{"formula": "C2H6N10S2", "sg": "P-1", "case": "at a pressure of 1.5 GPa", "xc": "r2SCAN+D3(BJ)", "a [Å]": 5.394, "cell parameter along the b axis [Å]": 5.660, "c-axis lattice parameter [Å]": 6.877, "crystallographic density D_x [g/cm3]": 1.981, "average nearest-neighbor distance ⟨d_NN⟩ [Å]": 1.251, "shortest N–X distance (X in the first shell) [Å]": 1.041}